Calculated properties

crystal; case; method; remark; BE(O 1s) relative to E_vac of the surface prior to adsorption (single-line experimental calibration) [eV]; O 1s chemical shift referenced to the substrate's own O 1s line [eV]
(101) face of alpha-cristobalite SiO2 carrying 4.9 hydroxyls per square nanometre as single silanols; "O atom (in C5MoO5; bonded to C; accepting an H bond from O; one of 4 alike) of the adsorbed product of the step Mo(CO)6 → Mo(CO)5* + CO, adsorbed at an areal density of 0.61/nm²"; PBEsol ΔSCF on r2SCAN+rVV10 geometries; "its lab check passed, but had no case like this; the product may have lower forms"; 538.74; 0.80